First-principles data

spinel ZnGa2O4 was studied in DFT (LDA), where its calculated smallest direct gap equals 2.678 eV. Within DFT-r2SCAN, ordered SrZr0.5Ti0.5O3 [P4/mmm] is found to have a calculated smallest direct gap of 2.873 eV. Within SCAN, InAlSe3 (indium aluminum selenide) [R-3] is found to have a calculated smallest direct gap of 0.895 eV. wurtzite ZnS was studied in GW (G₀W₀@PBEsol), where its calculated smallest direct gap equals 3.400 eV. Measurements on it find a band gap of 3.91 eV (2H, 2 K, gap at Gamma).